DFT results

According to CCSD(T) with measured sublimation enthalpies, the reaction Pt(MeCp)(CH3)3(g) + H2(g) → Pt(s) + cyclo[C(CH2)CHCHCHCH](g) + 3 CH4(g) has a reaction enthalpy at 298 K of -2.04 eV.

At the ωB97M(2) with measured sublimation enthalpies and rev-vdW-DF2's formation energy of the solid level, the reaction 2 Ru(EtCp)2(g) + 3 SiH4(g) → Ru2Si3(s) + 8/3 cyclo[C(CHCH3)CHCHCHCH](g) + 8/3 C2H4(g) + 4 CH4(g) (remark: the same calculation in ωB97M-V missed its lab check) shows a reaction enthalpy at 298 K of -1.44 eV.

At the ωB97M(2) with measured sublimation enthalpies and rev-vdW-DF2's formation energy of the solid level, the reaction MoH2Cp2(g) + 2 SiH3N(CH3)2(g) → MoSi2(s) + 2 CH3NCH2(g) + 5 C2H2(g) + 5 H2(g) (remark: the same calculation in ωB97M-V missed its lab check) shows a reaction enthalpy at 298 K of 10.66 eV.

According to CCSD(T) with measured sublimation enthalpies, the reaction MoOCl4(g) + 2 chd(g) → Mo(s) + 2 C6H6(g) + 1/2 O2(g) + 4 HCl(g) (chd: 1,3-cyclohexadiene) has a reaction enthalpy at 298 K of 1.21 eV.

According to ωB97M(2) with measured sublimation enthalpies, the reaction Ru(cod)(CO)3(g) + 2 CH3OH(g) → Ru(s) + 4 C2H4(g) + 2 HCHO(g) + 3 CO(g) (cod: 1,5-cyclooctadiene) (remark: the same calculation in ωB97M-V missed its lab check) has a reaction enthalpy at 298 K of 5.13 eV.

At the CCSD(T) with measured sublimation enthalpies level, the reaction between 1 mol of RhCl(CO)2 gas and 1/3 mol of Al(CH3)3 gas giving 1 mol of solid Rh, 1/3 mol of AlCl3 gas, 1/2 mol of C2H6 gas and 2 mol of CO gas shows a reaction enthalpy at 298 K of -1.73 eV.

At the ωB97M(2) with measured sublimation enthalpies level, the reaction Ir(CH2CHCHCH2)Cp(g) + N2H4(g) → Ir(s) + 9/2 C2H2(g) + 3 H2(g) + N2(g) (remark: the same calculation in ωB97M-V missed its lab check) shows a reaction enthalpy at 298 K of 7.98 eV.

At the ωB97M(2) with measured sublimation enthalpies and rev-vdW-DF2's formation energy of the solid level, the reaction 6 Al(CH3)3(g) + 1/2 [ScBr3]2(g) → Al3Sc(s) + 3 AlBr(g) + 18 CH3(g) (remark: the same calculation in ωB97M-V missed its lab check) shows a reaction enthalpy at 298 K of 36.13 eV.

According to ωB97M-V with measured sublimation enthalpies and rev-vdW-DF2's formation energy of the solid, the reaction Al(CH3CH(CH2)CH3)3(g) + Ti(C6H6)2(g) → TiAl(s) + 21/8 CH3C(CH2)CH3(g) + 9/2 CH3CCH(g) (remark: this method missed its lab check) has a reaction enthalpy at 298 K of 7.62 eV.

According to ωB97M(2) with measured sublimation enthalpies and rev-vdW-DF2's formation energy of the solid, the reaction 7/3 AlH3(N(CH3)3)(g) + 1/3 [CuI]3(g) → CuAl2(s) + 1/3 AlI3(g) + 7/3 N(CH3)3(g) + 7/2 H2(g) (remark: the same calculation in ωB97M-V missed its lab check) has a reaction enthalpy at 298 K of -0.52 eV.

According to ωB97M(2) with measured sublimation enthalpies and rev-vdW-DF2's formation energy of the solid, the reaction 3 Rh(Me-amd)(CO)2(g) + 4 SiH3N(CH3)2(g) → Rh3Si4(s) + 3 CH3NCCH2(g) + 4 CH3NCH2(g) + 3 HCN(g) + 6 CO(g) + 25/2 H2(g) (Me-amd: N,N'-dimethylacetamidinate) (remark: the same calculation in ωB97M-V missed its lab check) has a reaction enthalpy at 298 K of 10.90 eV.

According to CCSD(T) with measured sublimation enthalpies and rev-vdW-DF2's formation energy of the solid, the reaction Ta(CH3O)5(g) + 4 SiH3Cl(g) → TaSi2(s) + 2 SiCl2(g) + 5 CO(g) + 27/2 H2(g) has a reaction enthalpy at 298 K of 9.71 eV.

At the ωB97M-V with measured sublimation enthalpies level, the reaction Ni(Me-amd)2(g) → Ni(s) + HMe-amd(g) + CH3NC(CH3)NCH2(g) (HMe-amd: N,N'-dimethylacetamidine, Me-amd: N,N'-dimethylacetamidinate) (remark: this method missed its lab check) shows a reaction enthalpy at 298 K of -0.11 eV.

At the ωB97M-V with measured sublimation enthalpies and rev-vdW-DF2's formation energy of the solid level, the net deposition reaction TiBr4 (g) + 4 SiH4 (g) -> TiSi2 (s) + 2 SiBr2 (g) + 8 H2 (g) (remark: this method missed its lab check) shows a reaction enthalpy at 298 K of 1.44 eV.

At the CCSD(T) with measured sublimation enthalpies and rev-vdW-DF2's formation energy of the solid level, the reaction Ru(acac)2(CO)2(g) + 8 AlH3(N(CH3)3)(g) → RuAl6(s) + 2 AlH2(acac)(g) + 8 N(CH3)3(g) + 2 CO(g) + 10 H2(g) (acac: acetylacetonate) shows a reaction enthalpy at 298 K of -2.75 eV.

According to ωB97M-V with measured sublimation enthalpies and rev-vdW-DF2's formation energy of the solid, the reaction RhF6(g) + 7 AlI3(g) → RhAl(s) + 6 AlFI2(g) + 9/2 I2(g) (remark: this method missed its lab check) has a reaction enthalpy at 298 K of -11.11 eV.

At the ωB97M(2) with measured sublimation enthalpies and rev-vdW-DF2's formation energy of the solid level, the reaction W(C6H6)2(g) + 5 SiH2I2(g) → WSi2(s) + 3 SiI2(g) + 6 C2H2(g) + 3 H2(g) + 4 HI(g) (remark: the same calculation in ωB97M-V missed its lab check) shows a reaction enthalpy at 298 K of 16.82 eV.

At the ωB97M(2) with measured sublimation enthalpies and rev-vdW-DF2's formation energy of the solid level, the reaction CoCp(CO)2(g) + 2 SiH4(g) → CoSi2(s) + CpH(g) + 2 CO(g) + 7/2 H2(g) (remark: the same calculation in ωB97M-V missed its lab check) shows a reaction enthalpy at 298 K of 1.19 eV.

According to ωB97M-V with measured sublimation enthalpies and rev-vdW-DF2's formation energy of the solid, the reaction Ni(acac)2(g) + 3/2 [Al(N(CH3)2)3]2(g) → NiAl(s) + 2 Al(N(CH3)2)2(acac)(g) + 5 CH3NCH2(g) + 5/2 H2(g) (acac: acetylacetonate) (remark: this method missed its lab check) has a reaction enthalpy at 298 K of 4.30 eV.

At the ωB97M-V with measured sublimation enthalpies and rev-vdW-DF2's formation energy of the solid level, the reaction Ir(CH2CHCH2)3(g) + AlI3(g) + 3/2 H2(g) → IrAl(s) + 3 CH3CHCH2(g) + 3/2 I2(g) (remark: this method missed its lab check) shows a reaction enthalpy at 298 K of -0.85 eV.

At the ωB97M(2) with measured sublimation enthalpies and rev-vdW-DF2's formation energy of the solid level, the reaction 2 CoH(PF3)4(g) + 9 Al(CH3)3(g) + 7/2 H2(g) → Co2Al9(s) + 8 PF3(g) + 18 CH3(g) + 9 CH4(g) (remark: the same calculation in ωB97M-V missed its lab check) shows a reaction enthalpy at 298 K of 31.01 eV.

At the CCSD(T) with measured sublimation enthalpies and rev-vdW-DF2's formation energy of the solid level, the net deposition reaction Ta(CH3)3Cl2 (g) + 3 Al(CH3)3 (g) -> Al3Ta (s) + 5 C2H6 (g) + 2 CH3Cl (g) shows a reaction enthalpy at 298 K of -2.36 eV.

According to ωB97M-V with measured sublimation enthalpies and rev-vdW-DF2's formation energy of the solid, the reaction 3 Ir(CH2CHCH2)(CO)3(g) + 5 SiH3N(CH3)2(g) → Ir3Si5(s) + 3 CH3CHCH2(g) + 5 CH3NCH2(g) + 9 CO(g) + 17/2 H2(g) (remark: this method missed its lab check) has a reaction enthalpy at 298 K of 3.07 eV.

At the ωB97M(2) with measured sublimation enthalpies level, the reaction 5/2 [Al(N(CH3)2)3]2(g) + TaCl5(g) → Ta(s) + 5 Al(N(CH3)2)2Cl(g) + 5 CH3NCH2(g) + 5/2 H2(g) (remark: the same calculation in ωB97M-V missed its lab check) shows a reaction enthalpy at 298 K of 9.90 eV.